With HSE, we obtain for CaAgIn2 (space group Cmcm, orthorhombic) a DOS near EF (about ±0.4 eV) of 0.261 states/eV per atom.

With r2SCAN+SOC, we obtain for LaRh2B2O (space group I4/mmm, tetragonal) (+1.5% shear strain between [110] and [001]) a DOS near EF (about ±0.2 eV) of 0.337 states/eV per atom, an energy difference ΔE with respect to the unstrained lattice of 0.822 meV per atom and a stress in shear of 1.381 GPa.